Relaxed structures from a DFT study of W on Hf's site near the interface of amorphous HfO2 on monolayer WSe2

They can include metastable forms and reference structures, such as a clean host or a free molecule. Learned potentials proposed many of the starting structures, and made any amorphous part.

A periodic cell (H8Hf49O104Se32W17, charge -1, net moment 1 μB), relaxed in r2SCAN+rVV10:
210
Lattice="13.1978 0 0 0 11.4296 0 0 0 20.1295" pbc="T T T"
Se 5.34 0.62 1.508
Se 6.974 3.433 1.542
Se 10.324 3.431 1.55
Se 5.295 6.307 1.549
Se 8.649 6.328 1.517
Se 2.031 0.555 1.634
Se 8.654 0.576 1.556
Se 11.957 0.591 1.576
Se 0.39 3.433 1.583
Se 3.658 3.401 1.603
Se 2.03 6.299 1.605
Se 11.967 6.282 1.587
Se 0.386 9.152 1.59
Se 3.641 9.222 1.629
Se 7.008 9.198 1.56
Se 10.319 9.173 1.564
W 5.338 2.443 3.243
W 8.66 2.494 3.196
W 3.677 5.335 3.235
W 10.287 5.344 3.206
W 6.998 5.374 3.176
W 5.33 8.232 3.199
W 8.663 8.22 3.208
W 11.938 8.194 3.246
W 6.95 11.12 3.228
W 10.314 11.067 3.239
W 2.012 2.472 3.271
W 11.938 2.485 3.252
W 0.384 5.332 3.26
W 2.013 8.201 3.269
W 0.355 11.041 3.279
W 3.776 11.131 3.279
Se 7.024 3.46 4.841
Se 5.346 6.316 4.828
Se 2.042 0.562 4.936
Se 8.644 0.603 4.886
Se 11.922 0.595 4.94
Se 0.367 3.44 4.935
Se 3.672 3.429 4.9
Se 10.271 3.454 4.887
Se 2.029 6.287 4.908
Se 8.634 6.307 4.856
Se 11.912 6.286 4.913
Se 0.37 9.139 4.94
Se 3.706 9.171 4.911
Se 6.993 9.173 4.867
Se 10.284 9.158 4.909
Se 5.416 0.642 5.022
H 2.917 5.883 6.991
H 5.781 6.725 7.042
O 5.421 3.476 7.264
H 0.454 0.486 7.435
H 8.449 6.977 7.39
O 0.195 10.995 7.612
O 1.005 2.183 7.815
O 11.109 2.43 7.839
O 3.457 6.101 7.766
O 6.08 6.356 7.886
Hf 5.996 1.743 8.037
O 8.336 7.673 8.05
O 2.874 9.427 8.159
O 4.09 0.968 8.262
O 8.012 1.485 8.294
O 9.126 10.424 8.296
O 0.985 7.799 8.53
O 12.949 5.15 8.624
Hf 12.723 3.24 8.659
Hf 4.99 4.736 8.712
O 11.929 8.889 8.892
Hf 0.668 9.817 9.046
O 6.17 11.194 8.987
Hf 2.471 1.922 9.085
O 10.61 6.655 9.061
Hf 2.939 7.6 9.1
Hf 9.941 8.628 9.124
Hf 9.808 2.009 9.23
O 3.236 3.798 9.261
O 4.993 8.553 9.335
Hf 4.172 10.501 9.258
Hf 12.619 6.9 9.547
Hf 6.795 7.488 9.499
O 8.855 3.845 9.589
W 8.087 11.217 9.57
O 5.827 2.911 9.679
O 2.127 11.406 9.66
O 8.025 9.115 9.984
O 6.432 5.461 10.149
O 10.369 0.27 10.174
O 3.999 6.08 10.248
O 0.936 3.005 10.29
O 11.483 3.047 10.382
Hf 9.791 5.394 10.583
O 1.576 6.405 10.604
O 2.212 9.12 10.591
O 8.201 1.396 10.885
O 8.605 6.936 10.881
O 13.121 10.877 10.878
Hf 7.309 3.341 10.962
Hf 2.34 4.578 10.961
O 3.138 1.781 11.134
O 12.993 8.13 11.229
O 10.409 8.948 11.178
O 4.256 10.736 11.338
O 11.533 6.016 11.381
O 6.255 7.828 11.602
O 7.094 10.493 11.654
Hf 11.254 10.899 11.692
Hf 1.854 11.215 11.726
Hf 5.204 6.04 11.9
Hf 12.816 2.808 11.952
Hf 8.397 8.793 12.043
O 8.904 4.306 12.098
Hf 1.655 7.898 12.11
O 6.338 1.996 12.375
O 0.908 4.43 12.421
O 3.744 4.627 12.382
Hf 4.465 1.292 12.479
O 6.384 4.488 12.465
O 3.697 7.834 12.534
Hf 5.233 9.36 12.595
O 11.411 1.301 12.667
O 0.88 1.366 12.719
Hf 11.619 7.613 12.688
O 9.391 10.648 12.947
Hf 7.652 0.486 13.032
O 1.337 9.709 13.061
O 3.035 0.174 13.411
O 11.918 3.751 13.486
O 9.718 8.019 13.531
O 11.833 9.611 13.518
O 5.644 11.284 13.594
O 8.645 2.195 13.714
O 0.405 7.321 13.684
O 7.098 8.895 13.711
Hf 7.854 4.141 13.887
O 3.752 2.491 14.01
O 5.167 6.279 14.049
O 7.967 6.142 14.125
Hf 10.595 2.389 14.222
O 11.495 6.192 14.198
Hf 0.175 5.156 14.277
Hf 1.959 1.546 14.513
Hf 4.218 4.387 14.476
O 2.552 5.632 14.568
O 4.737 9.013 14.627
O 0.836 3.214 14.902
Hf 0.38 9.492 14.857
Hf 10.154 9.992 14.863
O 6.201 3.85 15.026
O 9.625 4.197 15.11
Hf 6.632 7.481 15.084
O 7.754 11.291 15.071
O 10.3 0.632 15.238
Hf 9.751 6.424 15.171
Hf 3.433 7.334 15.23
O 1.265 11.255 15.428
Hf 5.659 10.695 15.542
O 1.923 8.571 15.77
O 11.988 10.252 15.928
O 10.21 8.26 15.964
O 11.55 2.559 16.09
O 13.153 5.192 16.281
O 7.955 6.827 16.441
O 5.14 7.082 16.367
O 2.342 2.04 16.523
O 4.198 4.005 16.548
O 6.089 1.084 16.608
O 6.675 9.288 16.569
O 8.132 2.799 16.821
O 4.03 11.028 16.796
Hf 8.324 0.714 16.901
Hf 0.252 3.183 16.94
Hf 6.2 3.357 17.022
O 2.894 6.593 17.043
O 9.669 10.519 17.032
Hf 11.442 0.504 17.078
O 10.178 5.749 17.102
O 12.748 7.909 17.109
Hf 10.094 3.649 17.248
Hf 1.985 0.087 17.419
O 0.113 1.129 17.578
Hf 10.844 8.772 17.834
O 9.98 1.59 17.934
Hf 1.594 7.947 17.862
O 6.454 5.096 17.985
Hf 3.226 3.076 18.13
Hf 12.342 6.029 18.099
O 11.876 3.985 18.211
Hf 4.711 6.436 18.193
Hf 8.182 6.373 18.325
O 1.402 9.903 18.33
Hf 5.108 0.456 18.419
O 1.416 3.693 18.429
Hf 7.056 9.354 18.549
O 7.343 11.403 18.49
O 5.247 2.544 18.615
O 8.846 8.332 18.579
O 11.74 10.473 18.653
O 3.144 1.07 18.802
O 8.982 4.481 18.906
O 6.437 7.424 18.877
O 3.57 8.014 18.923
H 12.674 10.377 18.918
O 0.822 6.532 18.984
O 11.116 7.252 19.049
O 3.616 4.95 19.136
O 5.249 10.039 19.132
H 4.049 8.842 19.183
H 2.702 5.27 19.289
H 8.471 3.909 19.495

A periodic cell (H8Hf49O104Se32W17), relaxed in r2SCAN+rVV10:
210
Lattice="13.1978 0 0 0 11.4296 0 0 0 20.1295" pbc="T T T"
Se 8.67 0.579 1.549
Se 6.987 3.433 1.538
Se 8.655 6.321 1.533
Se 2.024 0.571 1.623
Se 5.327 0.605 1.601
Se 11.961 0.584 1.592
Se 0.392 3.435 1.587
Se 3.659 3.41 1.602
Se 10.329 3.431 1.553
Se 2.03 6.308 1.612
Se 5.301 6.3 1.56
Se 11.971 6.287 1.588
Se 0.396 9.159 1.598
Se 3.656 9.198 1.615
Se 7.014 9.184 1.562
Se 10.322 9.169 1.573
W 5.346 2.512 3.248
W 8.662 2.49 3.201
W 3.672 5.331 3.241
W 10.299 5.342 3.212
W 6.999 5.352 3.185
W 5.339 8.229 3.208
W 8.658 8.219 3.217
W 7.017 11.084 3.23
W 10.302 11.068 3.247
W 2.02 2.476 3.277
W 11.941 2.487 3.257
W 0.382 5.334 3.263
W 2.039 8.216 3.276
W 11.946 8.195 3.252
W 0.385 11.054 3.287
W 3.689 11.075 3.289
Se 5.348 6.306 4.833
Se 5.385 0.617 4.929
Se 8.656 0.606 4.901
Se 11.927 0.59 4.937
Se 0.37 3.444 4.939
Se 3.674 3.438 4.916
Se 7.037 3.464 4.856
Se 10.277 3.452 4.894
Se 2.025 6.293 4.908
Se 8.639 6.299 4.858
Se 11.92 6.289 4.92
Se 0.38 9.145 4.947
Se 3.716 9.152 4.931
Se 7.001 9.165 4.882
Se 10.29 9.156 4.914
Se 2.034 0.579 4.959
H 2.845 5.808 7.06
H 5.737 6.756 7.064
O 5.44 3.461 7.271
H 8.456 6.945 7.415
H 0.447 0.486 7.454
O 0.197 10.985 7.598
O 3.464 6.1 7.744
O 0.996 2.178 7.805
O 11.103 2.43 7.834
O 6.066 6.363 7.885
O 8.335 7.665 8.047
Hf 5.99 1.752 8.107
O 2.878 9.422 8.141
O 4.084 0.963 8.251
O 8.009 1.48 8.285
O 9.123 10.419 8.298
O 0.985 7.796 8.52
O 12.952 5.148 8.603
Hf 12.717 3.24 8.658
Hf 4.985 4.742 8.711
O 11.928 8.882 8.884
Hf 0.661 9.811 9.045
O 6.164 11.186 8.995
Hf 2.463 1.92 9.079
O 10.611 6.647 9.055
Hf 2.939 7.599 9.095
Hf 9.939 8.621 9.127
Hf 9.802 2.011 9.229
O 3.226 3.8 9.24
O 4.989 8.548 9.333
Hf 4.162 10.495 9.255
Hf 12.621 6.894 9.54
Hf 6.796 7.486 9.504
O 8.849 3.847 9.587
W 8.086 11.212 9.576
O 5.801 2.911 9.712
O 2.123 11.403 9.653
O 8.024 9.111 9.982
O 6.433 5.454 10.143
O 10.363 0.274 10.174
O 4 6.072 10.24
O 0.931 3.002 10.283
O 11.476 3.056 10.379
Hf 9.797 5.391 10.581
O 1.577 6.399 10.594
O 2.22 9.113 10.573
O 8.194 1.404 10.877
O 8.613 6.937 10.877
O 13.12 10.877 10.873
Hf 7.315 3.357 10.975
Hf 2.34 4.572 10.958
O 3.137 1.788 11.125
O 12.998 8.131 11.217
O 10.412 8.949 11.176
O 4.251 10.738 11.332
O 11.54 6.017 11.375
O 6.259 7.827 11.599
O 7.106 10.501 11.642
Hf 11.253 10.903 11.691
Hf 1.853 11.224 11.721
Hf 5.199 6.042 11.9
Hf 12.812 2.812 11.951
Hf 8.4 8.796 12.043
O 8.905 4.306 12.098
Hf 1.656 7.896 12.099
O 6.342 2.008 12.382
O 0.909 4.43 12.418
O 3.744 4.627 12.38
Hf 4.467 1.301 12.473
O 6.388 4.501 12.471
O 3.701 7.83 12.517
Hf 5.229 9.359 12.583
O 11.411 1.304 12.668
O 0.879 1.371 12.716
Hf 11.623 7.616 12.682
O 9.395 10.651 12.947
Hf 7.655 0.492 13.027
O 1.348 9.711 13.049
O 3.037 0.185 13.405
O 11.92 3.753 13.489
O 9.723 8.024 13.532
O 11.839 9.613 13.511
O 5.644 11.286 13.575
O 8.648 2.199 13.715
O 0.41 7.325 13.675
O 7.094 8.901 13.705
Hf 7.857 4.144 13.894
O 3.755 2.496 14.008
O 5.163 6.283 14.046
O 7.972 6.146 14.123
Hf 10.598 2.391 14.224
O 11.499 6.197 14.196
Hf 0.178 5.159 14.278
Hf 1.962 1.553 14.509
Hf 4.217 4.392 14.476
O 2.552 5.635 14.569
O 4.729 9.018 14.614
Hf 0.387 9.502 14.842
O 0.839 3.22 14.906
Hf 10.163 9.991 14.86
O 6.201 3.86 15.031
O 9.629 4.2 15.114
Hf 6.629 7.482 15.072
O 7.747 11.293 15.064
O 10.288 0.635 15.246
Hf 9.756 6.429 15.169
Hf 3.428 7.339 15.229
O 1.272 11.26 15.423
Hf 5.66 10.699 15.521
O 1.914 8.572 15.774
O 11.996 10.26 15.918
O 10.216 8.262 15.967
O 11.553 2.558 16.094
O 13.151 5.196 16.285
O 7.952 6.838 16.436
O 5.138 7.088 16.362
O 2.345 2.04 16.524
O 6.085 1.091 16.593
O 4.199 4.01 16.553
O 6.666 9.291 16.558
O 8.132 2.802 16.823
O 4.034 11.024 16.79
Hf 8.329 0.717 16.889
Hf 0.251 3.188 16.941
Hf 6.199 3.354 17.021
O 2.892 6.597 17.045
O 9.67 10.516 17.036
Hf 11.441 0.504 17.081
O 10.17 5.755 17.108
O 12.742 7.909 17.127
Hf 10.095 3.65 17.249
Hf 1.976 0.089 17.416
O 0.115 1.128 17.581
Hf 10.841 8.77 17.84
O 9.979 1.592 17.936
Hf 1.588 7.949 17.864
O 6.455 5.095 17.987
Hf 3.226 3.073 18.127
Hf 12.34 6.032 18.104
O 11.875 3.988 18.216
Hf 4.71 6.434 18.183
Hf 8.181 6.372 18.311
O 1.401 9.905 18.339
Hf 5.102 0.45 18.389
O 1.417 3.686 18.438
Hf 7.055 9.354 18.525
O 7.341 11.405 18.477
O 5.25 2.532 18.621
O 8.841 8.333 18.591
O 11.747 10.468 18.654
O 3.145 1.064 18.802
O 8.98 4.483 18.911
O 6.432 7.427 18.878
O 3.575 8.016 18.927
H 12.69 10.364 18.889
O 0.822 6.532 18.994
O 3.612 4.952 19.14
O 11.112 7.251 19.065
H 4.06 8.845 19.17
O 5.26 10.055 19.158
H 2.694 5.27 19.265
H 8.444 3.901 19.467

A periodic cell (H8Hf49O104Se32W17), relaxed in r2SCAN+rVV10:
210
Lattice="13.1978 0 0 0 11.4296 0 0 0 20.1295" pbc="T T T"
Se 6.975 3.509 1.536
Se 8.647 6.403 1.534
Se 2.015 0.648 1.622
Se 5.318 0.68 1.608
Se 8.658 0.658 1.555
Se 11.951 0.662 1.596
Se 0.381 3.511 1.584
Se 3.648 3.484 1.602
Se 10.322 3.507 1.554
Se 2.015 6.388 1.596
Se 5.287 6.383 1.556
Se 11.956 6.373 1.574
Se 0.384 9.238 1.595
Se 10.311 9.25 1.573
Se 3.647 9.281 1.612
Se 7.008 9.268 1.565
W 5.335 2.591 3.25
W 8.651 2.574 3.202
W 3.655 5.412 3.233
W 6.986 5.43 3.179
W 10.294 5.42 3.208
W 5.329 8.312 3.206
W 8.648 8.301 3.22
W 11.936 8.273 3.249
W 7.007 11.161 3.24
W 2.009 2.553 3.276
W 11.933 2.566 3.259
W 0.37 5.418 3.253
W 2.029 8.291 3.269
W 0.377 11.13 3.288
W 10.294 11.146 3.251
W 3.677 11.152 3.292
Se 5.333 6.388 4.825
Se 8.629 6.373 4.847
Se 5.371 0.698 4.936
Se 8.648 0.69 4.902
Se 11.921 0.669 4.941
Se 0.362 3.529 4.936
Se 3.659 3.523 4.909
Se 7.024 3.549 4.856
Se 10.269 3.533 4.896
Se 2.014 6.372 4.906
Se 11.912 6.367 4.916
Se 0.373 9.217 4.944
Se 3.702 9.227 4.929
Se 6.989 9.239 4.887
Se 10.283 9.233 4.916
Se 2.023 0.656 4.962
H 5.771 6.617 7.04
O 5.368 3.391 7.244
H 2.782 5.658 7.2
H 8.486 6.836 7.358
H 0.35 0.335 7.558
O 3.503 6.053 7.709
O 0.947 2.071 7.779
O 0.104 10.844 7.753
O 10.97 2.475 7.923
O 6.093 6.255 7.88
O 8.391 7.565 7.986
Hf 5.908 1.745 8.081
O 2.818 9.372 8.196
O 8.01 1.312 8.325
O 4.08 0.918 8.371
O 13.115 5.029 8.507
O 1.044 7.665 8.549
Hf 12.689 3.157 8.628
O 6.157 10.965 8.711
Hf 4.975 4.685 8.75
O 11.936 8.622 8.9
O 10.703 6.364 9.009
W 8.008 10.979 9.003
Hf 2.374 1.86 9.114
Hf 2.98 7.487 9.129
O 3.166 3.759 9.15
Hf 10.012 8.214 9.242
Hf 0.643 9.637 9.152
O 5.002 8.483 9.326
Hf 4.089 10.407 9.285
Hf 9.924 2.077 9.532
Hf 6.826 7.402 9.465
O 8.774 3.813 9.575
Hf 12.746 6.685 9.57
O 5.87 2.901 9.665
O 8.042 9.205 9.707
O 9.697 11.232 9.767
O 2.094 11.366 9.797
O 0.821 2.868 10.248
O 6.481 5.455 10.188
O 4.073 6.002 10.215
O 11.677 1.274 10.381
O 11.293 3.622 10.384
Hf 9.92 5.211 10.611
O 1.642 6.236 10.61
O 2.284 9.027 10.617
O 8.785 7.056 10.669
Hf 7.345 3.344 11.047
Hf 2.358 4.347 11.015
O 13.056 10.579 10.973
O 3.16 2.092 11.129
O 10.449 9.005 11.146
O 8.609 1.718 11.236
O 13.137 8.039 11.182
O 4.314 10.765 11.319
O 11.577 6.094 11.389
Hf 11.164 11.068 11.48
O 6.405 7.801 11.559
O 7.084 10.367 11.767
Hf 1.714 11.006 11.842
Hf 12.638 2.627 11.862
Hf 5.224 6.059 11.918
Hf 8.44 8.774 12.05
O 8.85 4.434 12.136
Hf 1.74 7.741 12.141
O 6.292 1.876 12.166
Hf 4.401 1.28 12.418
O 0.867 4.23 12.382
O 3.744 4.67 12.399
O 3.829 7.777 12.44
O 6.326 4.423 12.548
Hf 5.345 9.383 12.588
O 0.791 1.248 12.671
Hf 11.697 7.673 12.663
Hf 7.683 0.53 12.937
O 11.33 1.203 12.864
O 9.428 10.683 12.86
O 1.371 9.5 13.163
O 2.968 0.155 13.359
O 11.781 3.719 13.361
O 9.746 8.048 13.473
O 0.436 7.107 13.599
O 11.882 9.579 13.62
O 5.624 11.322 13.587
O 7.168 8.863 13.73
O 8.537 2.27 13.854
O 3.72 2.47 13.989
Hf 7.853 4.225 13.961
Hf 0.045 5.06 14.146
O 7.989 6.224 14.123
O 5.217 6.298 14.075
O 11.453 6.21 14.152
Hf 10.519 2.42 14.284
Hf 1.902 1.534 14.472
Hf 4.269 4.364 14.454
O 2.663 5.614 14.599
O 4.805 9.009 14.611
O 0.716 3.137 14.839
Hf 10.171 10.081 14.812
Hf 0.32 9.427 15.041
O 7.766 11.298 15.018
O 6.232 3.919 15.098
Hf 6.645 7.511 15.108
O 9.627 4.28 15.156
Hf 9.761 6.502 15.16
Hf 3.494 7.31 15.263
O 10.179 0.697 15.358
O 1.228 11.244 15.439
Hf 5.684 10.734 15.506
O 2.031 8.598 15.775
O 10.155 8.367 15.923
O 11.916 10.35 15.99
O 11.523 2.611 16.112
O 13.16 5.194 16.165
O 5.181 7.115 16.424
O 2.3 2.082 16.485
O 4.22 3.981 16.542
O 7.964 6.821 16.465
O 6.112 1.141 16.57
O 6.708 9.335 16.567
Hf 8.326 0.793 16.842
O 12.859 8.043 16.837
O 4.045 11.077 16.771
O 8.144 2.882 16.863
Hf 0.26 3.219 16.904
Hf 6.213 3.411 17.079
O 10.246 5.852 17.098
O 2.946 6.603 17.088
Hf 11.408 0.587 17.163
O 9.614 10.592 17.151
Hf 10.11 3.737 17.273
Hf 1.973 0.144 17.402
O 0.103 1.188 17.601
Hf 1.674 8.02 17.835
Hf 10.824 8.899 17.785
Hf 12.371 6.122 17.918
O 9.971 1.696 17.995
Hf 3.228 3.109 18.101
O 6.442 5.144 18.072
O 11.918 4.099 18.187
Hf 4.735 6.499 18.247
Hf 8.164 6.44 18.35
O 1.39 9.964 18.323
Hf 5.118 0.492 18.364
O 1.434 3.765 18.383
O 7.331 0.064 18.47
Hf 7.123 9.449 18.513
O 5.254 2.559 18.645
O 8.888 8.368 18.606
O 11.754 10.539 18.698
O 3.145 1.112 18.779
O 9.014 4.581 18.932
O 0.807 6.626 18.886
O 6.468 7.517 18.908
O 3.602 8.11 18.934
H 12.699 10.416 18.913
O 11.29 7.422 18.956
O 3.634 4.976 19.146
H 4.113 8.939 19.149
O 5.297 10.1 19.144
H 2.708 5.284 19.231
H 8.491 3.983 19.484

A periodic cell (H8Hf49O104Se32W17), relaxed in r2SCAN+rVV10:
210
Lattice="13.1978 0 0 0 11.4296 0 0 0 20.1295" pbc="T T T"
Se 8.669 0.667 1.536
Se 6.985 3.514 1.518
Se 10.33 3.513 1.542
Se 5.293 6.38 1.537
Se 8.656 6.404 1.515
Se 7.015 9.268 1.54
Se 2.018 0.659 1.607
Se 5.322 0.686 1.577
Se 11.959 0.67 1.581
Se 0.392 3.515 1.576
Se 3.655 3.488 1.591
Se 2.022 6.387 1.584
Se 11.963 6.376 1.561
Se 0.391 9.243 1.579
Se 3.65 9.28 1.589
Se 10.32 9.255 1.556
W 5.345 2.592 3.231
W 8.656 2.579 3.188
W 11.941 2.571 3.247
W 0.377 5.421 3.242
W 3.664 5.413 3.221
W 6.995 5.433 3.161
W 10.3 5.427 3.196
W 5.334 8.313 3.182
W 8.655 8.303 3.198
W 11.943 8.277 3.234
W 7.011 11.166 3.209
W 10.3 11.152 3.232
W 2.021 2.559 3.27
W 2.036 8.294 3.253
W 0.384 11.135 3.272
W 3.685 11.155 3.265
Se 7.027 3.554 4.841
Se 5.343 6.391 4.805
Se 8.633 6.381 4.835
Se 2.036 0.656 4.945
Se 5.375 0.693 4.905
Se 8.647 0.691 4.883
Se 11.927 0.672 4.925
Se 0.37 3.533 4.926
Se 3.683 3.523 4.908
Se 10.274 3.539 4.88
Se 2.022 6.376 4.891
Se 11.918 6.373 4.904
Se 0.381 9.222 4.927
Se 3.712 9.232 4.907
Se 6.994 9.247 4.858
Se 10.286 9.239 4.895
H 5.811 6.737 7.005
H 2.808 5.718 7.17
O 5.547 3.402 7.322
H 8.481 7.149 7.281
H 0.378 0.388 7.526
O 3.524 6.121 7.681
O 0.132 10.892 7.7
O 0.967 2.097 7.757
O 11.004 2.469 7.841
O 6.134 6.374 7.843
O 8.392 7.825 7.967
O 2.814 9.399 8.187
Hf 5.977 1.743 8.299
O 4.1 0.941 8.383
O 8.006 1.265 8.466
O 13.072 5.066 8.477
O 1.021 7.7 8.525
Hf 12.704 3.179 8.604
Hf 5.015 4.758 8.687
O 6.197 10.995 8.758
O 11.928 8.692 8.902
O 10.658 6.449 8.994
Hf 2.405 1.905 9.088
O 3.176 3.803 9.079
Hf 2.956 7.516 9.12
Hf 0.648 9.684 9.103
Hf 9.997 8.329 9.29
O 4.971 8.504 9.341
Hf 4.105 10.444 9.259
Hf 9.97 1.998 9.406
Hf 6.83 7.538 9.448
Hf 12.71 6.725 9.54
O 8.764 3.709 9.577
O 5.752 3.071 9.802
O 9.805 11.233 9.8
W 7.776 11.295 9.82
O 2.107 11.4 9.788
O 8.073 9.276 9.877
O 6.481 5.605 10.136
O 0.86 2.936 10.216
O 4.024 5.993 10.219
O 11.786 1.326 10.29
O 11.294 3.642 10.321
Hf 9.899 5.203 10.538
O 1.62 6.27 10.573
O 2.254 9.049 10.611
O 8.78 7.084 10.678
O 13.055 10.584 10.932
Hf 7.337 3.244 11.032
Hf 2.404 4.396 10.961
O 8.494 1.434 11.095
O 3.195 2.135 11.106
O 13.109 8.032 11.186
O 10.489 8.999 11.213
O 4.338 10.764 11.303
O 11.534 6.088 11.365
Hf 11.161 11.117 11.394
O 6.375 7.881 11.57
O 7.141 10.584 11.601
Hf 12.665 2.668 11.804
Hf 1.693 11.012 11.812
Hf 5.249 6.069 11.86
Hf 8.45 8.776 12.043
O 8.863 4.365 12.075
Hf 1.708 7.75 12.122
O 6.327 1.917 12.335
Hf 4.417 1.288 12.386
O 0.899 4.269 12.353
O 3.776 4.683 12.381
O 3.807 7.813 12.445
O 6.359 4.456 12.472
O 0.784 1.266 12.644
Hf 11.683 7.662 12.648
Hf 5.252 9.358 12.587
O 11.298 1.247 12.768
O 9.397 10.676 12.894
Hf 7.675 0.527 13.118
O 1.368 9.512 13.151
O 2.978 0.168 13.315
O 11.809 3.725 13.337
O 9.734 8.054 13.492
O 0.441 7.115 13.602
O 5.626 11.28 13.581
O 7.14 8.978 13.669
O 11.907 9.54 13.652
O 8.586 2.27 13.757
Hf 7.86 4.245 13.897
O 3.73 2.469 13.967
O 5.241 6.316 14.032
Hf 0.065 5.061 14.12
O 7.987 6.241 14.07
O 11.452 6.2 14.139
Hf 10.553 2.424 14.252
Hf 1.909 1.541 14.445
Hf 4.292 4.364 14.406
O 2.678 5.597 14.579
O 4.794 9.002 14.611
O 0.723 3.139 14.82
Hf 10.237 10.053 14.793
O 6.255 3.887 15.044
Hf 0.346 9.413 15.039
O 9.616 4.274 15.121
Hf 9.761 6.504 15.14
Hf 6.646 7.552 15.056
O 7.723 11.352 15.096
Hf 3.501 7.289 15.243
O 10.219 0.68 15.305
O 1.249 11.249 15.42
Hf 5.647 10.742 15.529
O 2.062 8.594 15.764
O 10.191 8.355 15.928
O 11.952 10.34 16.009
O 11.527 2.613 16.095
O 13.169 5.199 16.144
O 7.96 6.863 16.413
O 5.208 7.098 16.38
O 2.312 2.089 16.46
O 4.241 3.992 16.511
O 6.089 1.144 16.608
O 6.688 9.349 16.561
O 8.152 2.868 16.848
O 12.893 8.032 16.825
O 4.032 11.079 16.781
Hf 8.332 0.788 16.915
Hf 0.268 3.23 16.882
Hf 6.215 3.4 17.042
Hf 11.421 0.592 17.135
O 10.209 5.848 17.085
O 2.964 6.59 17.067
O 9.634 10.604 17.141
Hf 10.112 3.737 17.254
Hf 1.969 0.156 17.388
O 0.11 1.199 17.584
Hf 1.699 8.018 17.822
Hf 10.831 8.911 17.787
Hf 12.391 6.133 17.896
O 9.985 1.696 17.988
O 6.473 5.143 18.017
Hf 3.236 3.125 18.071
O 11.919 4.11 18.158
Hf 4.758 6.483 18.209
Hf 8.189 6.437 18.295
O 1.409 9.963 18.301
Hf 5.106 0.508 18.392
O 1.442 3.781 18.355
O 7.332 0.059 18.51
Hf 7.105 9.434 18.519
O 5.255 2.584 18.634
O 8.89 8.375 18.58
O 11.758 10.557 18.695
O 3.14 1.134 18.768
O 9.019 4.577 18.914
O 0.821 6.625 18.87
O 11.29 7.415 18.932
O 6.478 7.503 18.88
O 3.626 8.095 18.906
H 12.7 10.438 18.921
O 3.653 4.977 19.128
H 4.13 8.926 19.131
O 5.283 10.095 19.132
H 2.732 5.293 19.228
H 8.487 3.992 19.47
